DFT-r2SCAN run on calcium magnesium nitride (CaMg₂N₂) (No. 164), (10-11) slab, top layer Mg, then N finished: onset of empty surface states below the bulk CB edge = 1.02 eV, tensile surface stress τ averaged over in-plane directions = 2.0 N/m